DFT results

* TaPt2Ni (I4/mmm, no. 139), +1% uniaxial strain along [001]: EAM (force field) (remark: doubtful: it relaxed to a cell whose proportions differ from the given one's by over 8%) energy relative to the unstrained cell 0.371 meV/atom, uniaxial stress, positive in tension 0.831 GPa